Simulation summary

When the band of the Si-H stretch of SiH3 bonded to O (2 modes per cell) at the reacting site after the step Hf-O-H* + SiH3(NiPr2) → Hf-O-SiH3* + HNiPr2 (earlier: HfCl4 binds at O-H and loses Cl as HCl, then H2O replaces the grafted group's Cl with OH, releasing HCl (three times)) on OH-terminated α-cristobalite SiO2(101) with 4.9 single Si-OH groups per nm² (1.6 nm² cell) is calculated with rev-vdW-DF2 (remark: not checked against measurements; the product may have lower forms), the per-cell infrared absorption intensity for light polarized normal to the surface is 54 km/mol. When the band of the skeletal bend at B bonded to two Cl and Si (mixed with the skeletal bend at Si bonded to B and three Si; motion of the slab's own bonds; one mode per cell) at the reacting site after the step Si-H* + BCl3 → Si-BCl2* + HCl on H-passivated Si(100)-2×1 surface made up of H–Si–Si–H dimers (1.2 nm² cell) is calculated with GGA-PBEsol (remark: not checked against measurements; the product may have lower forms; less sure, as it couples to atoms that were held), the per-cell infrared absorption intensity for light polarized normal to the surface is 0.0 km/mol. We ran r2SCAN+rVV10 on the band of the C-H stretch of CH2 bonded to C and N (the 3rd highest in wavenumber of 3 such; one mode per cell) at the reacting site after the step Hf(NEtMe)4 → Hf(NEtMe)3* + NEtMe* on bare (0001) surface of β-Si3N4 (1.5 nm² cell) (remark: not checked against measurements; the product may have lower forms) and found that its per-cell infrared absorption intensity for light polarized normal to the surface is 3.7 km/mol. When the band of the bend of OH bonded to two Hf (the 3rd highest in wavenumber of 5 such; one mode per cell) at the reacting site after the step O-H* + HfBr4 → O-HfBr3* + HBr on hydroxylated monoclinic HfO2(-111) with terminal and bridging OH densities of 2.3 and 2.3 nm⁻² respectively (1.3 nm² cell) is calculated with r2SCAN+rVV10 (remark: not checked against measurements; the product may have lower forms), the per-cell infrared absorption intensity for light polarized normal to the surface is 72 km/mol. When the band of the symmetric Hf-Cl stretch of Cl bonded to Hf (one mode per cell) at the reacting site after the step Ge-H* + HfCl4 → Ge-HfCl3* + HCl on H-passivated Ge(100)-2×1 surface made up of H–Ge–Ge–H dimers (1.3 nm² cell) is calculated with GGA-PBEsol (remark: not checked against measurements; the product may have lower forms; rough, from few k-points), the IR band intensity per simulation cell (sum over both field directions parallel to the surface) is 14 km/mol.